DFT results

- an O vacancy with 2 N in place of 2 O beside it near the interface of amorphous SiO2 on amorphous InGaZnO4 (model 2), 1.2 Å into the amorphous InGaZnO4 from interface 1: TASK (remark: one site in one model; shallow levels aren't counted; includes a wider rearrangement of the stack) equilibrium charge state for E_F = E_VBM of a-InGaZnO4 1 e, stable defect charge for the Fermi level at the bottom of the conduction band of amorphous InGaZnO4 0.00 e